Sc4Al3N7 (space group R3m) was studied in SCAN, where its calculated smallest direct gap equals 1.780 eV. Within GGA-PBEsol, ordered Sc0.75Al0.25N (space group Cmmm) (-1% [001] uniaxial strain) (remark: without LO-TO splitting) is found to have a highest zone-center phonon of 697 cm-1.